First-principles data

| Crystal | Symmetry | Theory | Result |
|---|---|---|---|
| Ba$_{2}$TiNbO$_{6}$ | Fm$\bar{3}$m, No. 225 | r²SCAN | formation energy -3.3 eV per atom |
| La3SbN | Pm-3m | PBEsol with the coupling to phonons | Sommerfeld coefficient γ 21.06 mJ/(mol K²) |
| Ti$_{2}$ON | R$\bar{3}$m, No. 166 | linear response in PBEsol | electron-phonon coupling λ 0.53 |
| YZrCN | P4/mmm | r²SCAN | formation energy -1.4 eV per atom |
| Cs$_{3}$KAu$_{4}$ | Im$\bar{3}$m, No. 229 | DD-r2SCANH with spin-orbit coupling | excess of the least direct gap over the band gap by DD-r2SCANH 0.00 eV |
| BaGaSbO | Pmn2$_{1}$, No. 31 | r²SCAN | density 5.49 g/cm³; energy above competing phases 9 meV/atom; cohesive energy 4.22 eV/atom |
| KAg$_{2}$SbS$_{4}$ | I$\bar{4}$2m, No. 121 | r2SCAN+rVV10 | formation energy -0.5 eV per atom |
| K$_{4}$Hf$_{3}$Se$_{14}$ | C2/c, No. 15 | r2SCAN+rVV10 | bulk modulus 18 GPa |